Compound  Symmetry  Case  Method  Remark  Calculated gap between the highest occupied and lowest unoccupied levels [eV]
PbSnSTe  R3m  -  LDA  -  0.194
WS2  -  P_S in a sheet, 1/24 substitution  HSEsol  doubtful: the step to a band edge, which was taken from another method's bands, may not hold here  0.282
Ga5AlAs6  P3m1  Pb_Ga (site 5 of 5), 1/15 substitution  PBE  -  0.000
ordered MoS1.25Se0.25Te0.5  P3m1  Te_i⁰, calculated in a cell of 36 atoms  vdW-DF-C09  -  0.000
RuNiGeSi  P21  neutral Si-on-Ge antisite, 32-atom cell  HSE03  -  0.044
Na3Li3Bi2  P-6m2  Zn substituting for Li (9-fold site), 11.1% Zn  PBE  -  0.000
ordered Si0.5Ge0.5  P3m1  Sb_Ge (next to 4 Si), 1/16 substitution  PBE  -  0.000
TlGaSeTe  R3m  Br_Te, 1/7 substitution  PBEsol+D3  -  0.000
ordered InP0.5As0.5  R3m  Pb_In (next to 3 As and 1 P), biaxially strained by +3% in the (0001) plane ({111} in cubic notation), substituted fraction 1/14  PBE+D3  -  0.000
HfTe5  -  S_Te (next to 2 Hf and 1 Te) in a sheet, 3.33% S-doped  PBE  doubtful: the k-points may have missed a band edge, or a crossing of bands  0.095
ordered Ta0.5Nb0.5As0.25P0.75  Cm  v_Ta⁰ (next to 6 P), calculated in a cell of 24 atoms  LAK  -  0.000
ordered Sn0.125Ge0.125Si0.75  P-42m  v_Ge⁰, calculated in a cell of 32 atoms  vdW-DF-cx  -  0.000
ordered In1.5Ga0.5S3  R3  Sn_In (site 3 of 3), 1/9 substitution  PBEsol  -  0.000
CuInAl4S8  R3m  v_S⁰ (next to 3 Al and 1 In), calculated in a cell of 28 atoms  PBEsol+D3(BJ)  -  0.000
ordered MoSe0.5Te1.5  P3m1  v_Se⁰, calculated in a cell of 24 atoms  rev-vdW-DF2  -  0.000
Ge6Si  C2/m  neutral Ge vacancy (site 5 of 6), 56-atom cell  optB86b-vdW  -  0.000
ordered Cd0.5Hg0.5Te  R3m  Ga_Hg, 1/7 substitution  LDA  -  0.000
In5AlP2As4  Pm  As_P⁰ (next to 2 Al and 2 In), calculated in a cell of 24 atoms  PBE  -  0.000
Al3PAsSb  P3m1  neutral Al vacancy (next to 1 As and 3 Sb), 24-atom cell  r2SCAN  -  0.000
WTeS  C2/m  In substituting for W (site 2 of 2), 25% In  LDA  -  0.000
α-Na2MgPb  -  -  LAK  -  0.000
ordered Sn0.25Si0.75  P-4m2  As_Sn, 1/8 substitution  LDA  -  0.000
ordered Ga0.25Al0.75As  Amm2  Al_As⁰ (next to 4 Al), calculated in a cell of 32 atoms  optB88-vdW  doubtful: the moment doesn't fit the electron count, so bands are partly filled on this k-mesh  0.000
InGa3Se4  P3m1  neutral Se vacancy (site 2 of 4), 32-atom cell  HSE06  -  0.683